crystal & symmetry & case & method & E − E(Pmm2 order, 46% unlike pairs) [meV atom⁻¹] \\
\hline
orthorhombic SnPb$_{3}$SeTe$_{2}$S & Pmm2 & Pmm2 ordering, 62% unlike pairs & PET-OMat-S (machine-learned potential) & 14.96 \\